GaIn₂Sb₃ in C2/c was studied in BEEF-vdW (remark: doubtful: it includes the strain energy of another functional's geometry), where its total-energy difference E − E(ordered Immm) equals -1.369 meV atom⁻¹.

Within DFT (LDA), In₂NaBr₃ in C2/c (C2 chemical order, 56% hetero-pairs) (remark: doubtful: it includes the strain energy of another functional's geometry) is found to have a total-energy difference E − E(ordered Immm) of 3.851 meV atom⁻¹.

Within HSE03, Y2S2Se in C2/m (remark: doubtful: it includes the strain energy of another functional's geometry) is found to have a total-energy difference E − E(ordered Immm) of 24.14 meV atom⁻¹.